compound & system & functional & remark & electrostatic potential step (vacuum above minus below) [mV] \\
\hline
a bilayer of HfSSe (S-Hf-Se from the bottom) on GaSe midway between AbbA BaC and AbbA CbA stacking & sites lettered from the bottom, anions in capitals, strained to a common lattice & HSE06-D3(BJ) on r2SCAN+rVV10 geometries & not checked against measurements & -63.7 \\
bilayer of GaSe-type GaInS2 (S-Ga-In-S from the bottom) on PtSe2 in AbC CaaC stacking & bottom-up stacking notation, uppercase anions, strained into a commensurate 1×1 cell & HSE06-D3(BJ) on r2SCAN+rVV10 geometries & not checked against measurements & -376.0 \\